Computed values

With RPA+ on r2SCAN's orbitals, we obtain for H interstitial migration in β-Si₃N₄ (q = -1) (remark: this method missed its lab check) a migration barrier along [0 0 1] of 0.62 eV.

Calculations on the point defect Mg_Y in scheelite-type YTaO₄ with r2SCAN with HSE06 band edges yield a (+/-) level relative to the valence band maximum of 0.99 eV and a (+/-) level's depth below the conduction band minimum of 5.06 eV.